{"compound": "CaMnF6", "space_group": "C2/m", "system": "(010) surface, 5.7 Å film", "method": "DFT-HSE06", "surface energy γ [J/m²]": 0.49}
{"compound": "GaAl₄P₃As₂", "space_group": "Cm, No. 8", "method": "r²SCAN50", "calculated largest Eg near the Fermi energy [eV]": 4.088, "calculated energy gap between occupied and unoccupied states [eV]": 4.088}
{"compound": "3R-WSe2", "space_group": "R3m", "method": "MACE-MPA-0+D3(BJ) (machine-learned potential)", "shear modulus (VRH average) [GPa]": 42.00, "isotropic Young's modulus in the Voigt–Reuss–Hill (VRH) scheme [GPa]": 103.3, "c11 [GPa]": 197.7, "c12 [GPa]": 33.22, "c13 [GPa]": 20.02, "c33 [GPa]": 82.72, "expt.": "WSe2 (P63/mmc): Young's modulus 258.6 GPa (monolayer)"}
{"compound": "Al₄Ga₂P₃As₃", "space_group": "Pm, No. 6", "system": "neutral aluminum vacancy defect (Vac_Al) (site 1 of 4), 24-atom cell, from the pure elements", "method": "DFT (LDA)", "remark": "doubtful", "ΔEf [eV]": 4.32}
{"compound": "ordered GaSe₀.₅S₀.₅", "space_group": "R3m, No. 160", "system": "2D sheet, 3 layers", "method": "rev-vdW-DF2", "remark": "doubtful", "electron affinity (EA) [eV]": 4.06}
{"compound": "MoCrCN", "space_group": "P3̄m1, No. 164", "method": "PET-OMat-S (machine-learned potential)", "cell volume per atom [Å3/atom]": 9.2}
{"compound": "SnCuCa", "space_group": "P4/nmm, No. 129", "method": "DFT-r2SCAN", "cell parameter a [angstrom]": 4.485, "lattice parameter c [angstrom]": 6.923}
{"compound": "Y₄N₃ (100)", "space_group": "I4/mmm, No. 139", "system": "12.2 Å film", "method": "HSEsol", "work function [eV]": 1.98}
{"compound": "Al₃RhRu₂ (101̄0)", "space_group": "P3̄m1, No. 164", "system": "18.2 Å film", "method": "DFT-PBEsol", "electronic DOS in a window of about ±0.2 eV centered on the Fermi energy [states/eV per atom]": 0.633}
{"compound": "In₂RbCsO₂", "space_group": "Cm, No. 8", "system": "neutral interstitial hydrogen atom (Hᵢ), 36-atom cell", "method": "DFT-PBEsol", "net spin magnetic moment per cell [μB]": 1, "maximum atom-resolved spin moment [μB]": 0.091}
{"compound": "ZnAg₂Cl₄", "space_group": "I4̄, No. 82", "system": "substitutional selenium impurity at the chlorine site (Se_Cl), 5% Se", "method": "r²SCAN+D3(BJ)", "net spin magnetic moment per cell [μB]": 1, "maximum atom-resolved spin moment [μB]": 0.364}
{"compound": "Sc₆GeS₅", "space_group": "C2/m, No. 12", "system": "substitutional selenium impurity at the sulfur site (Se_S) (site 3 of 3), 1 in 20", "method": "MACE-MPA-0 (machine-learned potential)", "substitutional energy [eV]": 0.59}
{"compound": "Co4Ni3", "space_group": "Immm", "system": "(100) surface, 3.6 Å film", "method": "vdW-DF2", "magnetic moment per atom [μB/atom]": 1.32}
{"compound": "Cu₃Ti₄", "space_group": "P6/mmm, No. 191", "method": "EAM (force field)", "cell volume per atom [Å3/atom]": 15.0}
{"compound": "Pd₂Nb₅", "space_group": "I4/mmm, No. 139", "method": "DFT-HSE06", "remark": "doubtful: it includes the strain energy of another functional's geometry", "formation energy per atom [eV/atom]": -0.25}
{"compound": "WNiIrCo", "space_group": "Ama2", "method": "DFT-r2SCAN", "remark": "doubtful", "shear modulus (VRH average) [GPa]": 130.2, "isotropic Young's modulus in the Voigt–Reuss–Hill (VRH) scheme [GPa]": 340.0, "highest zone-center phonon frequency of the computed cell [1/cm]": 259.6, "Voigt-Reuss-Hill Poisson ratio ν_VRH": 0.305, "polycrystalline longitudinal sound velocity [km/s]": 5.378, "polycrystalline transverse sound velocity [km/s]": 2.848}
{"compound": "BiAuCs₂", "space_group": "Cmcm, No. 63", "system": "substitutional phosphorus impurity at the bismuth site (P_Bi), 1 in 8", "method": "DFT-PBEsol", "substitutional energy [eV]": -0.09}
{"compound": "Heusler GaMnCo₂", "system": "substitutional ruthenium impurity at the manganese site (Ru_Mn), 1 in 8", "method": "DFT-PBEsol", "substitutional energy [eV]": 0.99}
{"compound": "ZrGe₂O₆", "space_group": "P3̄1m, No. 162", "method": "rigid-ion Morse (force field)", "bulk modulus K [GPa]": 266}
{"compound": "Fe₂Y₂CSi₂", "space_group": "C2/m, No. 12", "method": "HSE12", "electronic DOS in a window of about ±0.4 eV centered on the Fermi energy [states/eV per atom]": 0.264}
{"compound": "InZnZr₄C₂", "space_group": "P6̄m2, No. 187", "method": "BEEF-vdW", "remark": "doubtful: it includes the strain energy of another functional's geometry", "formation energy per atom [eV/atom]": -0.63}
{"compound": "Cu₂Ni₃Ru₂", "space_group": "R3̄m, No. 166", "method": "MACE-MPA-0 (machine-learned potential)", "remark": "without LO-TO splitting", "maximum zone-center phonon frequency (no LO-TO splitting) [1/cm]": 272}
{"compound": "CrCuSr₂O₃S (100)", "space_group": "P4/nmm, No. 129", "system": "5.8 Å film", "method": "DFT-HSE06", "maximum atom-resolved spin moment [μB]": 2.519}
{"compound": "Ruddlesden–Popper Ti₂Sr₃O₇", "system": "substitutional zirconium impurity at the titanium site (Zr_Ti), 1 in 8", "method": "evGW0@r²SCAN", "calculated largest Eg near the Fermi energy [eV]": 3.928, "calculated energy gap between occupied and unoccupied states [eV]": 3.928, "expt.": "undoped Ti2Sr3O7 (layered perovskite, I4/mmm): band gap 3.2 eV"}